DFT results

- Hf₂WMo₃N₆ (P3m1), at 4 gigapascals: PBEsol density of states within about 0.4 eV of the Fermi level 0.346 states/eV per atom